DFT (r2SCAN) gives the (100) surface of BaYInO4 [Pca21, #29] an ionisation energy of 4.40 eV.
DFT (r2SCAN) gives V4AlSiC2 [P-6m2, #187] an electrical resistivity of a square nanowire 8 nm wide at room temperature (r2SCAN, with any SOC correction) of 22.4 uOhm cm, a Drude relaxation time at room temperature (r2SCAN, with any spin-orbit correction) of 17.0 fs, a ρ_ph(77 K) from Ziman's formula (r2SCAN, with any SOC correction) of 1.42 uOhm cm, a bare plasma frequency from the r2SCAN functional, after any correction for spin-orbit effects of 3.86 eV, a phonon-limited TCR at room temperature (r2SCAN, including any SOC correction) of 0.453 % per K and a resistivity anisotropy ρ_max/ρ_min of 8.86.
phonons alone in r²SCAN, at 300 K gives Sc4Ir7Ge6 [Im-3m, #229] an electron λ_mfp (300 K, r2SCAN) of 4.9 nm.
DFT (r2SCAN) gives LiCu2PS4 [I-42m, #121] a maximum directional lattice thermal conductivity at room temperature from the Boltzmann transport equation with r2SCAN of 5.36 W m-1 K-1.